{"compound": "ZrCp(NMe2)3 adsorbed on dried amorphous SiO2, with strained, exposed Si and 1.4 free OH per nm²", "system": "coverage 0.69 per nm², reacted: split into ZrC9H17N2 (on O) and C2H6N (on Si), 1 Zr-N bond opened", "method": "rev-vdW-DF2//r2SCAN+rVV10", "remark": "the same calculation in r2SCAN+rVV10 missed its lab check; one small patch, and a learned potential made the glass; the surface is metastable, as it has a lower form; other products may be lower", "reactive adsorption energy from the gas (negative if exothermic) [eV]": -3.50}
{"compound": "ClF3/Si(100)-(2×1)-Cl (one Cl bonded to each dimer atom)", "system": "coverage 0.85 per nm², reacted: split into Cl (on Si) and 3 × F (on Si), 3 Cl-F bonds opened", "method": "HSE06-D3//r2SCAN+rVV10", "remark": "not checked against measurements; other products may be lower", "reactive adsorption energy from the gas (negative if exothermic) [eV]": -10.26}
{"compound": "HfCl4 adsorbed on a clean amorphous HfO2 surface", "system": "coverage 0.84 per nm², reacted: split into HfCl3 (on Hf and O) and Cl (on Hf), 1 Hf-Cl bond opened", "method": "r2SCAN+rVV10", "remark": "not checked against measurements; one small patch, and a learned potential made the glass; other products may be lower", "reactive adsorption energy from the gas (negative if exothermic) [eV]": -3.98}
{"compound": "AsH3 adsorbed on Ru(0001), with a quarter layer of O in hcp hollows (2×2)", "system": "coverage 0.99 per nm², reacted: split into As (on Ru) and 3 × H (on Ru), 3 As-H bonds opened", "method": "r2SCAN+rVV10", "remark": "not checked against measurements; other products may be lower", "reactive adsorption energy from the gas (negative if exothermic) [eV]": -3.17}
{"compound": "HCl adsorbed on bare α-Al2O3(1-102)", "system": "coverage 0.82 per nm², reacted: split into Cl (on Al) and H (on O), 1 Cl-H bond opened", "method": "ωB97M-V//r2SCAN+rVV10", "remark": "not checked against measurements; other products may be lower", "reactive adsorption energy from the gas (negative if exothermic) [eV]": -2.02}